Within HSE06-D3//r2SCAN+rVV10, CO on the Si(100)-(2×1):F surface, one F on every dimer atom (coverage 0.85 per nm², reacted: its C on 2 Si, inserted into a surface bond, and in the surface 1 Si-Si bond opened) (remark: not checked against measurements; other products may be lower) is found to have an E$_{ads}$ for reactive adsorption from the gas phase (negative if exothermic) of -0.33 eV.
SiH3(NMe2) adsorbed on Ge(100)-(2×1), with one Cl on each dimer atom (coverage 0.78 per nm², reacted: split into SiC2H8NCl (with Cl from the surface, unbound) and H (on Ge), 1 Si-H bond opened) was studied in HSE06-D3//r2SCAN+rVV10 (remark: not checked against measurements; other products may be lower), where its E$_{ads}$ for reactive adsorption from the gas phase (negative if exothermic) equals -0.93 eV.
BuPO3H2 adsorbed on bare TiN(100) (coverage 0.56 per nm², reacted: split into C4H10PO3 (on Ti) and H (on Ti), 1 O-H bond opened) was studied in vdW-DF2 (remark: the same calculation in r2SCAN+rVV10 missed its lab check; other products may be lower), where its E$_{ads}$ for reactive adsorption from the gas phase (negative if exothermic) equals -3.10 eV.
Within r2SCAN+rVV10, HF adsorbed on bare tetragonal SrTiO$_{3}$(001) with TiO$_{2}$ termination (coverage 0.83 per nm², reacted: split into F (on Ti) and H (on O), 1 F-H bond opened) (remark: not checked against measurements; the real surface's reconstruction is left out; other products may be lower) is found to have an E$_{ads}$ for reactive adsorption from the gas phase (negative if exothermic) of -2.03 eV.
ZnMe2 adsorbed on bare amorphous InGaZnO4 (coverage 0.86 per nm², reacted: split into ZnCH3 (on O) and CH3 (on In), 1 Zn-C bond opened) was studied in r2SCAN+rVV10 (remark: not checked against measurements; one small patch, and a learned potential made the glass; other products may be lower), where its E$_{ads}$ for reactive adsorption from the gas phase (negative if exothermic) equals -2.53 eV.
SF4 adsorbed on α-cristobalite SiO2(101) with 2.4 OSiMe3 and 2.4 OH per nm² (coverage 0.61 per nm², reacted: split into CH3SF3 (with CH3 from the surface, unbound) and F (on Si), 1 S-F bond opened) was studied in RPBE-D3//r2SCAN+rVV10 (remark: not checked against measurements; one of several forms of this termination; other products may be lower), where its E$_{ads}$ for reactive adsorption from the gas phase (negative if exothermic) equals -2.36 eV.
Within rev-vdW-DF2//r2SCAN+rVV10, atomic O adsorbed on hydroxylated β-Ga2O3(010), with 5.8 terminal OH and 5.8 bridging OH per nm² (coverage 0.73 per nm², reacted: O2H (with OH from the surface, on Ga)) (remark: not checked against measurements; other products may be lower) is found to have an E$_{ads}$ for reactive adsorption from the gas phase (negative if exothermic) of -2.24 eV.
Within vdW-DF2, PH$_{3}$ adsorbed on the clean Ta(110) surface (coverage 0.81 per nm², reacted: split into P (on Ta) and 3 × H (on Ta), 3 P-H bonds opened) (remark: the same calculation in r2SCAN+rVV10 missed its lab check) is found to have an E$_{ads}$ for reactive adsorption from the gas phase (negative if exothermic) of -3.98 eV.
Within r2SCAN+rVV10, NH$_{2}$ adsorbed on the clean W(110) surface (coverage 0.88 per nm², reacted: split into NH (on W) and H (on W), 1 N-H bond opened) (remark: this method missed its lab check; other products may be lower) is found to have an E$_{ads}$ for reactive adsorption from the gas phase (negative if exothermic) of -4.99 eV.
HCOOH on an a-Al$_{2}$O$_{3}$ surface with an OH density of 7.2 nm⁻² (coverage 0.90 per nm², reacted: split into CHO2 (on Al) and H (on O), 1 O-H bond opened) was studied in RPBE-D3//r2SCAN+rVV10 (remark: not checked against measurements; one small patch, and a learned potential made the glass; the surface is metastable, as it has a lower form; other products may be lower), where its E$_{ads}$ for reactive adsorption from the gas phase (negative if exothermic) equals -1.11 eV.
SiCl4 adsorbed on bare monoclinic HfO2(-111) (coverage 0.76 per nm², reacted: split into SiCl3 (on Hf and O) and Cl (on Hf), 1 Si-Cl bond opened) was studied in r2SCAN+rVV10 (remark: not checked against measurements; other products may be lower), where its E$_{ads}$ for reactive adsorption from the gas phase (negative if exothermic) equals -2.96 eV.
Within r2SCAN+rVV10, W(CO)$_{6}$ adsorbed on a bare RuAl(110) slab (coverage 1.00 per nm², reacted: split into WC4O4 (on Al and Ru) and 2 × CO (on Ru), 2 W-C bonds opened) (remark: this method missed its lab check; other products may be lower) is found to have an E$_{ads}$ for reactive adsorption from the gas phase (negative if exothermic) of -5.06 eV.
Within ωB97M-V//r2SCAN+rVV10, adsorbed HCl on a fluorinated wz-ZnO (10-10) surface carrying 11.9 F atoms per nm² (coverage 0.75 per nm², reacted: split into Cl (on Zn) and H (on O), 1 Cl-H bond opened) (remark: not checked against measurements; the surface is metastable, as it has a lower form; other products may be lower) is found to have an E$_{ads}$ for reactive adsorption from the gas phase (negative if exothermic) of -1.72 eV.
Within vdW-DF2, BBr3 adsorbed on bare Cu(111) (coverage 1.14 per nm², reacted: split into BBr2 (on Cu) and Br (on Cu), 1 B-Br bond opened) (remark: the same calculation in r2SCAN+rVV10 missed its lab check; other products may be lower) is found to have an E$_{ads}$ for reactive adsorption from the gas phase (negative if exothermic) of -0.60 eV.
Hf(NMe2)4 adsorbed on hydroxylated anatase TiO2(001), with 4.7 terminal OH per nm² (coverage 0.78 per nm², reacted: HfC8H25N4 (with H from the surface, on O and Ti)) was studied in ωB97M-V//r2SCAN+rVV10 (remark: not checked against measurements; the real surface's reconstruction is left out; other products may be lower), where its E$_{ads}$ for reactive adsorption from the gas phase (negative if exothermic) equals -2.76 eV.
ClF3 adsorbed on Ir(111), with a quarter layer of O in fcc hollows (2×2) (coverage 0.98 per nm², reacted: split into Cl (on Ir) and 3 × F (on Ir), 3 Cl-F bonds opened) was studied in r2SCAN+rVV10 (remark: not checked against measurements; other products may be lower), where its E$_{ads}$ for reactive adsorption from the gas phase (negative if exothermic) equals -7.30 eV.
Within ωB97M-V//r2SCAN+rVV10, 1,3-dimethylimidazol-2-ylidene adsorbed on bare Cu2O(111) (coverage 0.81 per nm², reacted: C5H8N2O (with O from the surface, unbound)) (remark: other products may be lower) is found to have an E$_{ads}$ for reactive adsorption from the gas phase (negative if exothermic) of -2.30 eV.
Within r2SCAN+rVV10, Ta(NtBu)(NEt2)3 adsorbed on β-Si3N4(0001) with 6.0 OH and 6.0 NH per nm² (coverage 0.67 per nm², reacted: TaC16H40N4 (with H from the surface, unbound)) (remark: not checked against measurements; the surface is metastable, as it has a lower form; other products may be lower) is found to have an E$_{ads}$ for reactive adsorption from the gas phase (negative if exothermic) of -1.42 eV.
WCl$_{6}$ adsorbed on the clean Ru(0001) surface (coverage 0.99 per nm², reacted: split into WCl4 (on Ru) and 2 × Cl (on Ru), 2 W-Cl bonds opened) was studied in r2SCAN+rVV10 (remark: this method missed its lab check; other products may be lower), where its E$_{ads}$ for reactive adsorption from the gas phase (negative if exothermic) equals -7.31 eV.
ZnEt2 adsorbed on Mo(110), with half a layer of O in threefold hollows (2×1) (coverage 0.89 per nm², reacted: split into ZnC2H5 (on Mo) and C2H5 (on Mo), 1 Zn-C bond opened) was studied in vdW-DF2 (remark: not checked against measurements; other products may be lower), where its E$_{ads}$ for reactive adsorption from the gas phase (negative if exothermic) equals -1.03 eV.
Within vdW-DF2, BuSH adsorbed on bare Rh(111) (coverage 1.01 per nm², reacted: split into C4H9S (on Rh) and H (on Rh), 1 S-H bond opened) (remark: the same calculation in r2SCAN+rVV10 missed its lab check; other products may be lower) is found to have an E$_{ads}$ for reactive adsorption from the gas phase (negative if exothermic) of -1.73 eV.
Within vdW-DF2, acetic acid adsorbed on bare θ-TaN(0001), ending in Ta (coverage 1.12 per nm², reacted: split into C2H3O (on Ta), O (on Ta) and H (on Ta), 1 C-O and 1 O-H bonds opened) (remark: the same calculation in r2SCAN+rVV10 missed its lab check; the surface is metastable, as it has a lower form; other products may be lower) is found to have an E$_{ads}$ for reactive adsorption from the gas phase (negative if exothermic) of -6.17 eV.
Within ωB97M-V//r2SCAN+rVV10, AlMe3 adsorbed on GaN(0001), with three F for every four top Ga atoms (coverage 0.95 per nm², reacted: split into AlC2H6 (on F and Ga) and CH3 (on Ga), 1 Al-C bond opened) (remark: not checked against measurements; the slab has an unscreened polarization field; counts from the monomer, though the vapour can be largely dimers; other products may be lower) is found to have an E$_{ads}$ for reactive adsorption from the gas phase (negative if exothermic) of -4.68 eV.
CF$_{2}$ at the clean hexagonal La$_{2}$O$_{3}$(0001) surface (coverage 0.83 per nm², reacted: split into CO (with O from the surface, on La) and 2 × F (on La), 2 C-F bonds opened) was studied in HSE06-D3//r2SCAN+rVV10 (remark: not checked against measurements; other products may be lower), where its E$_{ads}$ for reactive adsorption from the gas phase (negative if exothermic) equals -4.45 eV.